TiTaCo4Ni2 (Pmm2), on the lattice of TiTaCo4Pt2; LDA; electronic density of states near the Fermi level (within about 0.2 eV) 0.934 states/eV per atom; degree of spin polarisation around EF -50.90 %; largest on-site spin moment 0.944 μB; magnetocrystalline anisotropy energy (MAE, easy axis positive) -0.009 meV per atom; magnetocrystalline anisotropy energy density (positive for an easy axis) -0.112 MJ/m³; orbital magnetic moment of the most magnetic element 0.037 μB
Y4CuZnGa2 (R-3m), on the lattice of Sc4CuZnGa2; PBEsol; electronic density of states near the Fermi level (within about 0.2 eV) 0.888 states/eV per atom
C11b NbSi2, +6.75% shear strain between [100] and [001]; HSE06; electronic density of states near the Fermi level (within about 0.2 eV) 0.246 states/eV per atom; ⟨vF⟩ 8.474 10⁵ m/s
MgHfNi4 (F-43m); r2SCAN; electronic density of states near the Fermi level (within about 0.2 eV) 0.669 states/eV per atom; polycrystalline shear modulus in the Voigt-Reuss-Hill approximation 79.44 GPa; VRH-averaged elastic modulus E 206.6 GPa; stiffness matrix element C11 252.2 GPa; stiffness matrix element C12 132.1 GPa; stiffness matrix element C44 95.79 GPa
ZrCuGe2 (P4/nmm); WC; electronic density of states near the Fermi level (within about 0.2 eV) 0.420 states/eV per atom
MnFe3Co3Pt (Pmm2), +1.6% biaxial strain in the (010) plane; PBEsol; electronic density of states near the Fermi level (within about 0.2 eV) 0.877 states/eV per atom; degree of spin polarisation around EF -9.08 %; largest on-site spin moment 2.772 μB; E_strain 6.800 meV per atom; half-trace of the in-plane stress tensor (compression negative) 5.693 GPa
SrLa2Cu3Ag3 (P-62m); TASK; electronic density of states near the Fermi level (within about 0.2 eV) 0.568 states/eV per atom
D022 VPt3 (I4/mmm), -3% uniaxial strain along [001]; PBEsol+SOC; electronic density of states near the Fermi level (within about 0.2 eV) 0.958 states/eV per atom; largest on-site spin moment 0.355 μB; maximum on-site orbital magnetic moment (absolute value) 0.045 μB; vs expt.: unstrained VPt3 (phase not stated): ordered moment 1 μB (for V, 1.7 K, atomically ordered)
Ti2Cr (I4/mmm), +3% biaxial strain in the (001) plane; r2SCAN; electronic density of states near the Fermi level (within about 0.2 eV) 1.662 states/eV per atom; ⟨vF⟩ 2.357 10⁵ m/s; E_strain 18.18 meV per atom; half-trace of the in-plane stress tensor (compression negative) 6.368 GPa
W2C (P-31m); HSE06; electronic density of states near the Fermi level (within about 0.2 eV) 0.435 states/eV per atom
Cr3Nb7 (C2/m); r²SCAN+rVV10; electronic density of states near the Fermi level (within about 0.2 eV) 1.003 states/eV per atom
VNbGe2 (P-6m2), at 5 GPa; v2-sregTM; electronic density of states near the Fermi level (within about 0.2 eV) 0.607 states/eV per atom; ⟨vF⟩ 2.618 10⁵ m/s; degree of spin polarisation around EF 37.03 %; largest on-site spin moment 1.654 μB
Y3NiZn2Al3 (P-62m), -1% uniaxial strain along [0001]; r2SCAN; electronic density of states near the Fermi level (within about 0.2 eV) 0.581 states/eV per atom; E_strain 0.350 meV per atom; longitudinal stress in uniaxial tension (+) or compression (−) -0.452 GPa
Nb2Se3 (P21/m), +3.6% biaxial strain in the (100) plane, other dimensions held; optB88-vdW; electronic density of states near the Fermi level (within about 0.2 eV) 0.566 states/eV per atom
MgLa2 (I4/mmm), at 6 GPa; PBEsol; electronic density of states near the Fermi level (within about 0.2 eV) 0.934 states/eV per atom; ⟨vF⟩ 4.256 10⁵ m/s
BaCaN4 (C2), +1.5% shear strain between [001] and [010]; WC; electronic density of states near the Fermi level (within about 0.2 eV) 0.441 states/eV per atom